{"compound": "IrAl3", "space_group": "P63/mmc, No. 194", "system": "Na3As structure, under uniaxial tensile stress along [0001]", "method": "r2SCAN", "ε_trans along [2-1-10] at ε_axial = +15% [%]": -1.3, "ε_trans along [2-1-10] at ε_axial = +17.5% [%]": -1.4}
{"compound": "PtAl2", "space_group": "Fm-3m", "system": "fluorite-type structure, under a constant hydrostatic pressure of 8 GPa, in tension along [111], other stresses relaxed, stress and strain counted from the hydrostatic state", "method": "r2SCAN", "remark": "past the first instability in r2SCAN", "lateral strain ε_lat normal to the plane containing the load axis and [1-10] at 10% longitudinal tensile strain [%]": -3.7, "lateral strain ε_lat normal to the plane containing the load axis and [1-10] at 12.5% longitudinal tensile strain [%]": -4.6, "lateral strain ε_lat normal to the plane containing the load axis and [1-10] at 15% longitudinal tensile strain [%]": -5.5, "lateral strain ε_lat normal to the plane containing the load axis and [1-10] at 17.5% longitudinal tensile strain [%]": -6.3, "lateral strain ε_lat normal to the plane containing the load axis and [1-10] at 18.8% longitudinal tensile strain [%]": -6.7, "lateral strain ε_lat normal to the plane containing the load axis and [1-10] at 20% longitudinal tensile strain [%]": -7.2}
{"compound": "tungsten", "space_group": "Im-3m, No. 229", "system": "ordered alloy formed by replacing 1 out of every 16 W atoms with Hf, W15Hf cell in Pm-3m, no net charge, uniaxial-stress tension in [100], other stress components zero", "method": "r2SCAN", "lateral strain ε_lat normal to the plane containing the load axis and [010] at 15% longitudinal tensile strain [%]": -4.2, "lateral strain ε_lat normal to the plane containing the load axis and [010] at 17.5% longitudinal tensile strain [%]": -5.1, "lateral strain ε_lat normal to the plane containing the load axis and [010] at 20% longitudinal tensile strain [%]": -6.0}
{"compound": "ZrN", "space_group": "Fm-3m", "system": "under a constant hydrostatic pressure of 8 GPa, in tension along [100], other stresses relaxed, stress and strain counted from the hydrostatic state", "method": "r2SCAN", "lateral strain ε_lat normal to the plane containing the load axis and [010] at 1% longitudinal tensile strain [%]": -0.2, "lateral strain ε_lat normal to the plane containing the load axis and [010] at 2.5% longitudinal tensile strain [%]": -0.4, "lateral strain ε_lat normal to the plane containing the load axis and [010] at 5% longitudinal tensile strain [%]": -0.8, "lateral strain ε_lat normal to the plane containing the load axis and [010] at 7.5% longitudinal tensile strain [%]": -1.1}